| formula | space group | case | functional | remark | net magnetic moment of the vacancy supercell relative to the pristine supercell [Bohr magnetons] |
|---|---|---|---|---|---|
| rhombohedral bismuth iron oxide | R3c, rhombohedral | neutral oxygen vacancy defect | r2SCAN+U | - | 0.00 |
| tetragonal CuBS2 | I-42d, tetragonal | neutral copper vacancy defect | DFT (r2SCAN) | - | 0.00 |
| rhombohedral RbHf4S8 | R-3m, rhombohedral | neutral sulfur vacancy defect | r2SCAN+rVV10 | - | 0.00 |
| Na2TiTeO6 | R3 | neutral O vacancy | hybrid DFT (HSE06) | - | 0.00 |
| pyroxene CaNiGe2O6 | - | neutral oxygen vacancy defect | r2SCAN+U | - | 0.00 |
| monoclinic KPrPdO3 | C2/m, monoclinic | neutral oxygen vacancy defect | DFT (r2SCAN) | 4f moments left out | 0.00 |
| cubic magnesium thioindate | Fd-3m, cubic | neutral indium vacancy defect | r2SCAN+rVV10 | - | 1 |
| monoclinic Sr3Si2As4 | C2/c, monoclinic | neutral strontium vacancy defect | DFT (r2SCAN) | - | 1.73 |